Relaxed structures from a DFT study of the aqueous cleavage of the In-O bond of InCl2(H2O)-OIn(OH)2(H2O) (a cluster model of In2O3) by HF2⁻; 3 further explicit waters

They can include metastable forms and fragments. Learned potentials proposed many of the starting structures.

The reactants' complex (2 Cl, 2 F, 13 H, 2 In and 8 O atoms, charge -1, singlet), relaxed in B3LYP-D4 in a continuum of water:
27
pbc="F F F"
O 0.457 -1.903 1.667
In -0.578 -1.544 -0.109
O -2.108 -2.553 -1.012
O -1.777 -0.018 0.979
O 0.542 -0.12 -1.243
In 2.218 0.781 -0.282
O 0.808 2.544 0.031
Cl 3.63 -1.269 -0.538
Cl 3.874 2.324 -1.117
F -0.296 1.69 2.208
F -0.799 2.042 -1.89
O 0.923 -3.004 -1.173
O 1.798 0.302 1.808
O -3.058 1.403 -0.875
H 1.004 -2.698 1.576
H -2.952 -2.215 -0.676
H -1.209 0.644 1.484
H -2.323 0.523 0.339
H 0.138 2.472 -0.72
H 0.293 2.344 0.865
H -0.04 0.623 -1.568
H 0.935 -3.895 -0.786
H 1.826 -2.648 -1.03
H 1.376 -0.631 1.82
H 1.023 0.885 2.095
H -3.493 2.201 -0.539
H -2.211 1.72 -1.312

The products' complex (2 Cl, 2 F, 13 H, 2 In and 8 O atoms, charge -1, singlet), relaxed in B3LYP-D4 in a continuum of water:
27
pbc="F F F"
O -2.842 -2.318 1.2
In -1.352 -1.051 0.546
O 0.605 -1.296 1.238
O -0.867 -2.589 -1.088
O -1.694 0.415 -0.893
In 1.996 1.559 -0.768
O -0.059 2.37 -0.545
Cl 3.079 3.715 -0.902
Cl 3.841 -0.058 -0.951
F -0.249 2.48 2.04
F 1.227 0.919 -2.597
O -1.867 0.548 2.096
O 1.732 0.986 1.332
O 1.118 -1.717 -2.607
H -3.36 -1.876 1.89
H 0.599 -1.743 2.098
H -1.616 -2.768 -1.678
H -0.121 -2.265 -1.679
H -0.721 1.61 -0.736
H -0.201 2.568 0.424
H -1.579 0.033 -1.776
H -1.223 1.336 2.109
H -1.873 0.191 2.998
H 1.312 0.041 1.348
H 1.027 1.58 1.728
H 1.128 -0.726 -2.645
H 1.961 -1.945 -2.184

An intermediate (2 Cl, 2 F, 13 H, 2 In and 8 O atoms, charge -1, singlet), relaxed in B3LYP-D4 in a continuum of water:
27
pbc="F F F"
O 1.539 0.829 0.58
In -0.147 0.024 1.529
O -0.475 -0.093 3.546
O -1.098 2.095 1.498
O -1.513 -0.592 0.047
In -1.006 -1.163 -2.018
O 0.906 0.108 -1.845
Cl -0.155 -1.678 -4.309
Cl -3.117 -2.489 -2.2
F 0.12 -2.717 -1.091
F -1.902 0.684 -2.56
O 0.8 -2.015 1.277
O 3.367 -1.071 1.064
O -1.395 2.74 -1.039
H 1.607 1.788 0.697
H -0.205 -0.97 3.858
H 2.846 -0.237 0.914
H -1.959 2.124 1.946
H 1.672 -0.343 -2.233
H 1.195 0.419 -0.926
H -2.284 -0.004 0.036
H -1.268 2.368 0.543
H 1.78 -1.874 1.259
H 0.558 -2.35 0.361
H 3.831 -0.938 1.903
H -2.086 3.395 -1.219
H -1.609 1.959 -1.62

An intermediate (2 Cl, 2 F, 13 H, 2 In and 8 O atoms, charge -1, singlet), relaxed in B3LYP-D4 in a continuum of water:
27
pbc="F F F"
O 0.956 -1.316 0.976
In -0.039 0.544 1.309
O 0.293 0.857 3.332
O 1.664 1.862 0.578
O -0.677 0.714 -0.713
In 0.337 0.182 -2.572
O 1.803 -1.138 -1.416
Cl 1.648 -0.496 -4.591
Cl -1.227 1.69 -3.828
F -0.931 -1.528 -2.587
F 1.703 1.718 -1.972
O -1.262 2.525 1.532
O -1.221 -2.563 -0.127
O -2.05 -0.6 1.535
H 1.591 -1.538 1.672
H 0.732 0.075 3.699
H -0.353 -2.322 0.278
H 1.731 1.826 -0.429
H 1.835 -2.03 -1.795
H 1.523 -1.254 -0.435
H -1.625 0.533 -0.797
H 2.531 1.589 0.919
H -1.875 2.662 0.79
H -1.812 2.557 2.332
H -1.16 -2.196 -1.044
H -2.18 -0.963 2.426
H -1.934 -1.388 0.931

An intermediate (2 Cl, 2 F, 13 H, 2 In and 8 O atoms, charge -1, singlet), relaxed in B3LYP-D4 in a continuum of water:
27
pbc="F F F"
O 1.719 -1.097 2.027
In 0.644 0.682 1.614
O -1.181 0.148 2.477
O -0.569 2.422 0.745
O 0.385 -0.032 -0.53
In -1.801 -0.68 -1.415
O -2.284 -1.29 0.682
Cl -0.823 -2.927 -1.815
Cl -4.084 -1.106 -2.263
F -1.053 0.167 -3.192
F -2.273 1.256 -0.737
O 0.881 1.726 -2.408
O 2.03 2.142 2.062
O 2.073 -2.012 -0.402
H 2.548 -0.876 2.478
H -1.022 -0.428 3.241
H -1.266 2.03 0.136
H -0.021 2.997 0.187
H -2.029 -2.209 0.862
H -1.85 -0.72 1.429
H 1.035 -0.803 -0.635
H 0.177 1.228 -2.899
H 1.702 1.569 -2.899
H 2.838 1.715 2.386
H 2.023 -1.806 0.584
H 1.5 -2.783 -0.546
H 0.698 0.685 -1.17

An intermediate (2 Cl, 2 F, 13 H, 2 In and 8 O atoms, charge -1, singlet), relaxed in B3LYP-D4 in a continuum of water:
27
pbc="F F F"
O 1.83 -0.675 1.858
In 0.724 0.878 0.905
O -1.121 0.095 1.557
O -0.621 2.391 -0.16
O 0.448 -0.449 -1.09
In -1.623 -0.9 -2.233
O -2.216 -1.426 -0.142
Cl -0.392 -0.035 -4.211
Cl -3.835 -1.419 -3.218
F -2.192 1.044 -1.621
F -0.874 -2.837 -2.352
O 0.727 2.31 2.742
O 2.275 1.946 0.014
O 1.532 -2.521 0.032
H 2.762 -0.421 1.93
H -0.979 -0.415 2.368
H -1.256 1.899 -0.77
H -0.103 2.979 -0.732
H -1.949 -2.336 0.065
H -1.758 -0.819 0.573
H 0.837 -1.339 -0.784
H 1.179 3.153 2.565
H 0.886 -3.179 0.33
H 3.118 1.545 0.271
H 1.699 -1.916 0.827
H -0.168 2.554 3.033
H 1.069 -0.106 -1.757

An intermediate (2 Cl, 2 F, 13 H, 2 In and 8 O atoms, charge -1, singlet), relaxed in B3LYP-D4 in a continuum of water:
27
pbc="F F F"
O 0.737 -2.648 -0.123
In -1.236 -2.03 -0.355
O -2.908 -3.18 -0.598
O -1.363 -1.678 1.877
O -1.312 0.085 -0.49
In 0.477 1.269 -0.969
O -0.013 2.234 1.036
Cl 2.614 2.538 -1.293
Cl -0.967 2.854 -2.231
F 0.236 0.152 2.539
F 0.848 -0.027 -2.614
O -0.81 -1.999 -2.626
O 1.589 -0.207 0.341
O 1.923 4.113 1.429
H 1.058 -3.044 -0.948
H -3.382 -3.238 0.246
H -1.147 -2.466 2.4
H -0.721 -0.944 2.181
H 0.031 1.505 1.723
H 0.65 2.919 1.303
H -2.038 0.371 -1.068
H -0.169 -1.233 -2.729
H -1.591 -1.769 -3.155
H 1.386 -1.164 0.093
H 1.195 -0.118 1.254
H 2.379 3.796 0.623
H 2.534 3.91 2.154

An intermediate (2 Cl, 2 F, 13 H, 2 In and 8 O atoms, charge -1, singlet), relaxed in B3LYP-D4 in a continuum of water:
27
pbc="F F F"
O -2.985 -1.312 0.074
In -0.94 -1.151 -0.237
O 1.023 2.668 1.8
O -0.239 -1.45 1.91
O -0.785 0.955 0.245
In 0.777 2.27 -0.478
O -1.238 -3.473 -0.535
Cl 2.74 3.684 -1.006
Cl -0.943 4.069 -0.74
F 1.52 0.272 2.532
F 0.544 1.463 -2.436
O -1.173 -0.475 -2.458
O 2.156 0.543 -0.003
O 1.021 -1.608 -0.833
H -3.335 -0.432 0.275
H 1.209 1.767 2.216
H 0.155 -2.323 2.066
H 0.467 -0.77 2.18
H -1.965 -3.845 -0.009
H -0.452 -3.993 -0.3
H -1.645 1.386 0.12
H -0.539 0.3 -2.532
H -2.056 -0.113 -2.634
H 1.779 -0.312 -0.413
H 2.063 0.38 0.975
H 1.055 -1.726 -1.794
H 1.788 3.226 2.016

The products' complex (2 Cl, 2 F, 13 H, 2 In and 8 O atoms, charge -1, singlet), relaxed in B3LYP-D4 in a continuum of water:
27
pbc="F F F"
O -1.561 -2.588 1.831
In -1.098 -0.944 0.622
O -2.804 -1.668 -0.826
O -1.317 0.833 -0.747
O 0.312 -1.677 -0.777
In 2.659 1.778 -0.952
O 1.744 0.005 -2.038
Cl 3.552 3.633 0.458
Cl 2.725 2.934 -3.171
F 4.494 0.807 -1.181
F 0.65 2.39 -0.581
O -2.955 0.098 1.64
O 0.131 0.247 1.882
O 2.442 0.459 0.863
H -1.133 -3.379 1.47
H -3.561 -2.054 -0.355
H -0.53 1.467 -0.684
H -2.107 1.362 -0.551
H 1.215 0.277 -2.804
H -3.179 -0.965 -1.382
H 1.16 -0.663 -1.502
H -2.661 0.75 2.299
H -3.5 -0.534 2.137
H 0.207 -0.165 2.755
H 2.727 -0.447 0.664
H 1.494 0.371 1.283
H 0.893 -2.326 -0.353

The reactants' complex (2 Cl, 2 F, 13 H, 2 In and 8 O atoms, charge -1, singlet), relaxed in B3LYP-D4 in a continuum of water:
27
pbc="F F F"
O 2.203 0.528 1.668
In 0.248 -0.26 1.874
O 0.112 -1.026 3.78
O -0.593 1.781 1.779
O 0.648 -1.337 0.1
In 1.022 -0.493 -1.879
O -0.849 0.775 -1.671
Cl 2.984 -1.987 -2.124
Cl 1.234 0.45 -4.16
F 0.029 2.828 -0.371
F -2.466 -1.114 -0.911
O 2.045 1.198 -0.824
O -0.597 -2.05 -2.403
O -1.872 -0.992 1.529
H 2.326 1.306 2.232
H 0.941 -0.846 4.249
H -0.342 2.262 0.901
H -1.563 1.793 1.83
H -1.568 0.227 -1.259
H -0.668 1.589 -1.125
H 0.111 -2.141 0.035
H 2.213 0.936 0.151
H 1.383 1.937 -0.73
H -0.87 -2.053 -3.335
H -1.41 -1.787 -1.867
H -2.561 -0.484 1.985
H -2.14 -1.038 0.546
